{"formula": "alpha-quartz germanium(IV) oxide", "sg": "P3121", "case": "Al–Si defect pair (Al(Ge)–Si(Ge)), charge +1, spin 1, about C1 symmetry, nucleus: O with 1 Si at 1.60 Å and 1 Ge at 1.76 Å, 4.94 Å from the atom with the most spin", "xc": "hybrid DFT (HSE06)", "Fermi contact hyperfine coupling a_iso of ¹⁷O [MHz]": -4.01, "¹⁷O dipolar hyperfine coupling T (A∥ = a_iso + 2T) [MHz]": -5.67, "¹⁷O quadrupolar coupling constant CQ [MHz]": -6.12, "nuclear quadrupole coupling asymmetry η": 0.19, "Voronoi spin population of the atom [electrons]": 0.062, "l = 0 projected spin population in the atom's PAW sphere [electrons]": 0.002}